Cd2Zn5Te7 [P1], Al_Zn (site 2 of 5), 1 of 10 replaced by r2SCAN meta-GGA → cell parameter a 4.445 angstrom, lattice parameter b 7.666 angstrom, lattice parameter c 13.27 angstrom, average bond length at the dopant site (4 nearest neighbors) 2.689 angstrom, change in cell volume per atom 1.369 %
Mn5Si [P-62m], Si_Mn^{0} (next to 9 Mn and 3 Si), 36-site supercell, μ_Mn at the Mn-rich limit by PET-OMat-S (machine-learned potential) → E_form 1.0 eV
ZnCd3Hg2S6 [P1] by DFT-LDA → hole conductivity effective mass (directional harmonic mean) 0.162 mₑ
Ba2IrO4 [I4/mmm], Sn_Ir, 1 of 5 replaced by r2SCAN meta-GGA → D(E) averaged from about 0.4 eV below to about 0.4 eV above EF 0.378 states/eV per atom
Zr3CN2 [P-6m2], V_C^{0}, supercell of 36 atoms by r2SCAN meta-GGA → D(E) averaged from about 0.4 eV below to about 0.4 eV above EF 0.279 states/eV per atom
NiAl5(1 1 0) [P4/mmm], 7.9 Å slab by HSE06 hybrid DFT → electron work function 4.5 eV
Li5NBr2 [Immm], N_Br^{0}, supercell of 40 atoms by HSE06 hybrid DFT → theoretical electronic gap between occupied and empty levels 1.409 eV, total spin moment per cell 2 μ_B, maximum site-projected spin moment 0.731 μ_B
Li4Ca3Si2N6 [C2/m], P_N (4-fold site), 1 of 12 replaced by r2SCAN meta-GGA → theoretical widest DOS gap near the Fermi level EF 2.541 eV, theoretical electronic gap between occupied and empty levels 2.541 eV